Simulation summary

compound  symmetry  functional  calculated band gap [eV]
delafossite LaCuO2  R-3m  r²SCAN+D4  2.74